Simulation summary

At the RPBE on rescaled PBEsol geometries level, (0001) cleavage through a layer of interstitial H in Co [No. 194] (6.37 H per nm² or 1 per 3 primitive cells of the plane, neutral cell, cut between atomic planes 1.98 Å apart) (remark: not checked against measurements) shows a relaxed work of separation (both faces together) of 3.15 J/m².

According to RPBE on rescaled r2SCAN geometries, (211) cleavage of Al [No. 225] (cut between atomic planes 0.81 Å apart) (remark: not checked against measurements) has a relaxed work of separation (both faces together, in the 1×1 cell) of 1.748 J/m², a rigid work of separation (both faces together, unrelaxed) of 1.79 J/m² and a peak traction (in rigid separation, estimated at r2SCAN's peak opening) of 11.1 GPa.